{"compound": "Ni", "space_group": "Fm-3m", "system": "adsorbed O* on the (111) facet, step adsorption of O on unreconstructed Ni(557), A steps ({100} microfacets), 12.0 Å wide terraces, 1 O per 7.3 Å of step, binding to 2 Ni in the edge row and 2 at the bottom of the step", "method": "GGA-PBEsol", "O site moment, m(O) [μ_B]": 0.1}